ordered RbAl0.5Ga0.5Se1.5S0.5 (space group P1)
functional: PET-MAD-S 1.6 (machine-learned potential)
polycrystalline transverse sound velocity: 1.547 km s⁻¹
θD from elastic constants: 162.9 K

TiW2 (space group I4/mmm), neutral oxygen at an interstitial site, cell size N_atoms = 27
functional: mBEEF
near-Fermi-level density of states (DOS, window half-width ≈ 0.4 eV): 0.753 states/eV per atom

TiPtTe4 (space group P-3m1), substitutional arsenic on the tellurium site (next to 3 Ti), 1 of 16 replaced
functional: r²SCAN+D3(BJ)
unit-cell parameter a: 3.927 angstrom
length of lattice vector c: 11.72 angstrom
average distance from the dopant site to its 3 nearest neighbors: 2.526 angstrom
ΔV/V (per-atom volumes): -1.542 %

(100)-oriented CuTiGe surface (space group I4/mmm), 10.8-Å-thick slab
functional: r²SCAN+SOC
remark: doubtful: it includes the strain energy of another functional's geometry
surface energy σ: 2.20 J m-2

ordered In0.25Ga0.75Sb (space group Pmm2), neutral indium on the gallium site (site 1 of 2), 32-atom supercell, referenced to the pure elements
functional: DFT (PBEsol)
formation energy: 0.19 eV

Rb4SbAsSn2H2 (space group Pm)
functional: B1WC
theoretical VBM–CBM gap: 0.99 eV

Nb6PtGa (space group I4/mmm), (100) surface, 7.1 Å film
functional: HSE12s
remark: doubtful: it includes the strain energy of another functional's geometry
surface energy σ: 2.25 J m-2

(010)-oriented VW2GeSi5 surface (space group Fmm2), 20.4-Å-thick slab
functional: vdW-DF-C09
near-Fermi-level density of states (DOS, window half-width ≈ 0.2 eV): 0.453 states/eV per atom

(110)-oriented MgYSc4 surface (space group P4/mmm), 9.4-Å-thick slab
functional: MS1
near-Fermi-level density of states (DOS, window half-width ≈ 0.2 eV): 1.650 states/eV per atom

Cu4ZnCdSn2S8 (space group C2)
functional: PET-MAD-S 1.6 (machine-learned potential)
E_f: -0.57 eV atom⁻¹

BaPd4B (space group Pnma)
functional: DFT (r2SCAN)
unit-cell parameter a: 6.141 angstrom
unit-cell edge length b: 5.640 angstrom
length of lattice vector c: 12.06 angstrom

NiTe (space group I4/m)
functional: PBEsol+DMFT
largest persistent d-electron local moment in the paramagnet: 0.092 μ_B
maximum instantaneous local moment of a d shell: 0.983 μ_B
quasiparticle mass enhancement factor m*/mb: 1.320

BaMgO2 (space group P4/nmm)
functional: PBEsol+D3
remark: doubtful
directional harmonic mean hole mass ⟨1/mh*⟩⁻¹: 1.496 mₑ

Cd3HgBeSTe4 (space group Pm)
functional: DFT (r2SCAN)
density: 5.896 g/cm3
mean NN distance: 2.635 angstrom
unit-cell parameter a: 7.631 angstrom
unit-cell edge length b: 4.419 angstrom
length of lattice vector c: 18.37 angstrom
∠(a, c) of the conventional cell: 97.89 degrees

ThSe2Cl2 (space group C2/m), freestanding sheet, number of layers: 1
functional: vdW-DF-cx
remark: doubtful: it includes the strain energy of another functional's geometry
E_f: -1.62 eV atom⁻¹

Sc4Pd2AuGa (space group R-3m), (10-10) surface, 5.4 Å film
functional: r²SCAN+SOC
remark: doubtful: it includes the strain energy of another functional's geometry
surface energy σ: 1.42 J m-2

(110)-oriented Sc2ZnGa surface (space group Fm-3m), 7.0-Å-thick slab
functional: DFT (PBEsol)
electron work function: 4.00 eV

TaSi3C4 (space group P3m1), N substituting for C (site 3 of 4), 1 in 16
functional: DFT (PBEsol)
ΔE_sub: -1.12 eV

MoGeSi (space group Fmm2)
functional: DFT (PBEsol)
theoretical VBM–CBM gap: 0.00 eV

Sr3Cu2O5 (space group Immm), substitutional nitrogen on the oxygen site (site 2 of 3), 1 of 25 replaced
functional: r²SCAN+D4
remark: doubtful: it includes the strain energy of another functional's geometry
ΔE_sub: 4.75 eV

AuSb4Te7 (space group P-3m1), Bi substituting for Sb (site 2 of 2), 1 in 12
functional: PET-MAD-S 1.6 (machine-learned potential)
remark: doubtful: it includes the strain energy of another functional's geometry
ΔE_sub: -0.33 eV

(11-20)-oriented KIrS2 surface (space group R3m), 9.2-Å-thick slab
functional: r²SCAN+SOC
ionization potential: 3.42 eV

PbBiO2F (space group P21/m)
functional: DFT (PBEsol)
θD from elastic constants: 180.7 K

(110)-oriented RhAsS surface (space group P213), 8.1-Å-thick slab
functional: DFT (r2SCAN)
surface energy σ: 1.66 J m-2